Computed values

Q: What does hybrid DFT (HSE06) give for CsRbMgMnF₆ (#47)?
A: The computed VBM–CBM gap is 5.44 eV.

Task: estimate the r²SCAN+rVV10 result for P substituting for Ge in ZrGeO4 (I41/a) (1 in 10).
Answer: cell spin magnetic moment 1 Bohr magnetons and largest local magnetic moment (spin contribution) 0.198 Bohr magnetons

Task: estimate the optB88-vdW result for neutral interstitial hydrogen in BaCuZnAl (#160) (32-atom supercell, referenced to the pure elements) (remark: doubtful: it includes the strain energy of another functional's geometry).
Answer: E_form -0.65 eV

Q: What does DFT (r2SCAN) give for Ca substituting for Sr in scheelite-type SrMoO4 (I41/a) (1 in 8)?
A: The lattice parameter a is 5.390 Å, the lattice constant c is 11.91 Å, the average nearest-neighbor distance at the 8-coordinate dopant site is 2.517 Å and the change in cell volume per atom is -1.419 %.

Q: What does DFT (r2SCAN) give for a neutral aluminum-on-ruthenium antisite defect in Ru₂CoPtAl₄ (#65) (32-atom supercell, referenced to the pure elements)?
A: The E_form is 1.13 eV.

Q: What does DFT-PBEsol give for a (110) film of Ca₄Al₂N (roughly 8 angstroms thick, using the ordered phase's crystallographic axes, outermost calcium atoms replaced by magnesium)?
A: The average DOS within approximately ±0.2 eV of the Fermi level is 0.547 states/eV per atom.

Task: estimate the hybrid DFT (HSE06) result for a (100)-oriented surface of RbCl₃ (#2) (16.5 Å slab).
Answer: computed VBM–CBM gap 3.81 eV

Task: estimate the DFT (LDA) result for nickel replacing silicon in Zr₂Si (#140) (substituted fraction x = 1/8).
Answer: substitutional energy 1.94 eV